First-principles data

Formula; Space group; Theory; Energy above the ground-state hull [meV per atom]; Calculated density [g/cm3]; Formation enthalpy with spin-orbit coupling [eV per atom]
CoInTeO6; P312; r²SCAN+U; 0.0; 6.64; -1.443